Calculated properties

Formula; Symmetry; System; Theory; Remark; Result
CrPt6Sn; P4/mmm; -; rVV10; -; "electronic DOS in a window of about ±0.2 eV centered on the Fermi energy 1.147 states/eV per atom; degree of spin polarisation around E_F 51.46 %; max. atomic spin moment m_s 2.872 μ_B"
ZrRu3Ge2Si2; Pm; -; SG4; -; electronic DOS in a window of about ±0.2 eV centered on the Fermi energy 0.588 states/eV per atom
Pt7Ni; Fm-3m; under uniaxial strain of -2% in the [111] direction; DFT (PBEsol); -; "electronic DOS in a window of about ±0.2 eV centered on the Fermi energy 1.639 states/eV per atom; degree of spin polarisation around E_F -25.51 %; max. atomic spin moment m_s 0.894 μ_B; strain-induced change in total energy 4.729 meV per atom; applied uniaxial stress (σ > 0 for tension) -5.431 GPa"
VRh8; I4/mmm; -; HSE06 hybrid DFT; -; electronic DOS in a window of about ±0.2 eV centered on the Fermi energy 0.704 states/eV per atom
CoPt3Ni2Si3; Imm2; +1.5% [001] uniaxial strain, lateral dimensions fixed; DFT-LDA; -; electronic DOS in a window of about ±0.2 eV centered on the Fermi energy 0.702 states/eV per atom
Ce2CN2O2; P-3m1; in the unit cell of Sm2CN2O2; OFR2; -; "electronic DOS in a window of about ±0.2 eV centered on the Fermi energy 0.712 states/eV per atom; degree of spin polarisation around E_F 98.84 %; max. atomic spin moment m_s 0.867 μ_B"
L12 Au3Cu; -; -; DFT-LDA; doubtful; electronic DOS in a window of about ±0.2 eV centered on the Fermi energy 0.330 states/eV per atom
Ta3Mo5; Imm2; +1% biaxial strain in the (100) plane; DFT (PBEsol); -; "electronic DOS in a window of about ±0.2 eV centered on the Fermi energy 0.501 states/eV per atom; strain-induced change in total energy 4.795 meV per atom; average in-plane stress (tensile positive) 4.899 GPa"
L12 TiIr3; -; under 4 GPa pressure; TPSS; -; "electronic DOS in a window of about ±0.2 eV centered on the Fermi energy 0.672 states/eV per atom; average Fermi velocity 4.809 10⁵ m/s"
Mn2Co4AlGe; P4/mmm; under uniaxial strain of +1.5% in the [001] direction; MVS; -; "electronic DOS in a window of about ±0.2 eV centered on the Fermi energy 0.681 states/eV per atom; degree of spin polarisation around E_F -29.53 %; max. atomic spin moment m_s 3.272 μ_B"
Al2CoSn; P63/mmc; -; r2SCAN meta-GGA; -; electronic DOS in a window of about ±0.2 eV centered on the Fermi energy 0.509 states/eV per atom
Mn5Pt; P-62m; -; optB88-vdW; -; electronic DOS in a window of about ±0.2 eV centered on the Fermi energy 1.322 states/eV per atom
UNi4Zn; F-43m; +1.6% biaxial strain in the (001) plane; r2SCAN meta-GGA; -; "electronic DOS in a window of about ±0.2 eV centered on the Fermi energy 0.948 states/eV per atom; strain-induced change in total energy 4.602 meV per atom; average in-plane stress (tensile positive) 3.569 GPa"
Ta2TiSiC4; P3m1; -; DFT (PBEsol); -; electronic DOS in a window of about ±0.2 eV centered on the Fermi energy 0.456 states/eV per atom
LaGa2; P6/mmm; under uniaxial strain of +1% in the [1-100] direction; DFT (PBEsol); -; "electronic DOS in a window of about ±0.2 eV centered on the Fermi energy 0.569 states/eV per atom; average Fermi velocity 4.422 10⁵ m/s; strain-induced change in total energy 1.051 meV per atom; applied uniaxial stress (σ > 0 for tension) 1.469 GPa"
mitrofanovite Pt3Te4; -; -; r2SCAN+rVV10; -; electronic DOS in a window of about ±0.2 eV centered on the Fermi energy 0.308 states/eV per atom
InAlNSb; P3m1; -; DFT (PBEsol); -; electronic DOS in a window of about ±0.2 eV centered on the Fermi energy 0.242 states/eV per atom
Fe5Si; P-3m1; -; v2-sregTM; -; "electronic DOS in a window of about ±0.2 eV centered on the Fermi energy 0.733 states/eV per atom; degree of spin polarisation around E_F -22.23 %; max. atomic spin moment m_s 2.333 μ_B"
TiMoRuCo3; R3m; -; r2SCAN meta-GGA; -; electronic DOS in a window of about ±0.2 eV centered on the Fermi energy 1.492 states/eV per atom
Sc2SbSe; R-3m; -3.6% (11-20) biaxial strain; DFT-LDA; -; "electronic DOS in a window of about ±0.2 eV centered on the Fermi energy 0.490 states/eV per atom; average Fermi velocity 4.856 10⁵ m/s"
Mo3Co2NiSi3; P3m1; under uniaxial strain of -2% in the [1-100] direction; HISS; -; "electronic DOS in a window of about ±0.2 eV centered on the Fermi energy 0.439 states/eV per atom; strain-induced change in total energy 3.153 meV per atom; applied uniaxial stress (σ > 0 for tension) -3.489 GPa"
In3PSb2; P4/mmm; -; DFT (PBEsol); -; electronic DOS in a window of about ±0.2 eV centered on the Fermi energy 0.525 states/eV per atom
Y4Pt3Ga; Pmm2; +1% (001) biaxial strain; HISS+SOC; -; "electronic DOS in a window of about ±0.2 eV centered on the Fermi energy 0.522 states/eV per atom; strain-induced change in total energy 1.901 meV per atom; average in-plane stress (tensile positive) 1.168 GPa"
TiRu5Al4; P4/mmm; under 2.5 GPa pressure; LAK; -; electronic DOS in a window of about ±0.2 eV centered on the Fermi energy 0.670 states/eV per atom